Formula	Space group	Case	Theory	Average volume per atom [Å³/atom]
ordered In0.25Ga0.75Se0.75S0.25	P3m1, #156	(0001) biaxial strain, ε = -0.8%	LDA	23.7